Crystal & Symmetry & System & Theory & Remark & Axial ⁹¹Zr hyperfine coupling b (A∥ = a + 2b) [MHz] \\
\hline
monoclinic zirconia & - & C$_{\mathrm{O}}$, charge +3, spin 1/2, on the O site with 3 Zr at a mean 2.09 Å, about C1 symmetry, nucleus: Zr with 7 O at 2.09 to 2.23 Å, 2.92 Å from the atom with the most spin & PBEsol on HSE06 geometries & the isotropic part lacks core polarization & -2.07 \\
HfZrO$_4$ (HZO) & Pc & Si$_{\mathrm{Hf}}$, polar orthorhombic phase, Hf and Zr in alternate (001) planes, charge -1, spin 1/2, about C1 symmetry, nucleus: Zr with 7 O at 2.09 to 2.29 Å, 3.34 Å from the atom with the most spin & PBEsol on HSE06 geometries & the isotropic part lacks core polarization & -0.90 \\